First-principles data

OFR2 predicts that Nb$_{3}$MoCu$_{2}$Al$_{6}$ (P3m1, No. 156) (remark: doubtful: it includes the strain energy of another functional's geometry) has a mixing enthalpy with respect to P63/mmc Nb$_{2}$CuAl$_{3}$ and P63/mmc Mo$_{2}$CuAl$_{3}$ of -10.67 meV atom⁻¹.
optB88-vdW predicts that NbMoCuAl$_{3}$ (P6$_{3}$mc, No. 186) (remark: doubtful: it includes the strain energy of another functional's geometry) has a mixing enthalpy with respect to P63/mmc Nb$_{2}$CuAl$_{3}$ and P63/mmc Mo$_{2}$CuAl$_{3}$ of -16.06 meV atom⁻¹.